GGA-PBEsol run on At2Cl2Cs2Pb [#139] finished: calculated band gap = 2.18 eV
RS-DDH run on AlAsSSi [#156], -0.5% biaxial strain parallel to (0001) finished: calculated band gap = 2.02 eV
LDA run on MnAgF6 [R-3] finished: calculated band gap = 0.00 eV
r²SCANh run on hafnium zirconium tin sulfide (Hf2ZrSnS8) [#1], at 1 GPa finished: calculated band gap = 1.39 eV
HSE03 run on BaNiPb2 [Cmcm], +0.5% uniaxial strain along [100] finished: calculated band gap = 0.00 eV
HSE run on sodium lanthanum zirconium oxide (NaLaZr2O6) [#146], -2.25% strain along [1-100], no Poisson relaxation finished: calculated band gap = 5.56 eV
HSE run on GeZnSi2O6 [P3m1] finished: calculated band gap = 0.86 eV
DD-r²SCANH run on C9H5F3MoO3 [#1] finished: calculated band gap = 6.00 eV